We ran rev-vdW-DF2 on PtN2O2 [R-3m] ((0001) plane strained biaxially by +4.5%) and found that its volume is 14.4 Å³/atom.
When Na3MnH6 [R-3] is calculated with AK13, the magnetization M is 0.20 Bohr magnetons per atom.
We ran r2SCAN+rVV10 on θ-aluminum(III) oxide [C2/m] (-0.5% uniaxial strain parallel to [010]) and found that its energy difference ΔE with respect to the unstrained lattice is 0.275 meV/atom and its uniaxial stress (tension positive) is -1.898 GPa.
We ran r2SCAN+D3(BJ)+SOC on RbZnLuBr6 [P312] and found that its volume is 34.6 Å³/atom.
When HfVCN [P-6m2] is calculated with r2SCAN, the average nearest-neighbor distance ⟨d_NN⟩ is 2.137 Å, the lattice constant a is 3.028 Å, the lattice parameter c is 10.41 Å and the average nearest-neighbor distance at the 6-coordinate V site is 2.110 Å.
When NiCu2In4 [R-3m] is calculated with HSE06, the calculated band-gap energy is 0.00 eV.
We ran PBEsol on CaIn2SnO6 [R3] ((10-10) plane strained biaxially by +1.5%) and found that its calculated band-gap energy is 1.64 eV.
We ran HSE06 on Rb2PdSeS [C2/m] and found that its bulk modulus B_0 is 31 GPa.